Calculated properties

## Ba2GaAsP (space group Pmmn), (100) surface, 8.6 Å film
DFT-HSE06 results
conduction band minimum below the vacuum level: 2.53 eV

## InGaS2 (space group P63mc), sheet, 1 layer
rev-vdW-DF2 results
remark: doubtful
conduction band minimum below the vacuum level: 4.85 eV